DFT results

## the gas-phase reaction Pb(OiPr)4 → PbH(OiPr)3 + Me2CO
ωB97M(2)//PBE0-D3(BJ) results
remark: not checked against measurements
activation enthalpy at 298 K (one step): 176.9 kJ/mol

## fluorinated α-Al2O3(0001), with 15.3 F per nm², ligand transfer F* + HI → I* + HF, which hands I to a top Al atom (originally bonded to 3 O and 3 F), 1.37 nm² cell
ωB97M-V//r2SCAN+rVV10 results
remark: r2SCAN+rVV10 missed its lab check on barriers; a lower path may exist
activation barrier (from the adsorbed state): 3.71 eV
transition-state energy (relative to the separated reactants): 3.54 eV
reverse barrier (from an intermediate): 1.94 eV
overall barrier (largest rise from any state to a later one, desorption included): 3.71 eV

## intralayer C interstitial in free-standing monolayer 2H-MoSe2
rev-vdW-DF2 results
remark: the same atoms are lower as another defect; not checked against measurements
formation energy when neutral (from graphite): 3.55 eV

## AlH2(CH3) adsorbed on Al/Ir-terminated IrAl(110)
rev-vdW-DF2 results
remark: a bond is so stretched that an adsorbate may be little more than its pieces
zero-point energy change on adsorption: 0.07 eV
net Bader charge on the adsorbate: 0.93 e
work function change on adsorption (one adsorbate per 1.02 nm²): -0.59 eV
highest harmonic wavenumber of the adsorbate: 3028 cm-1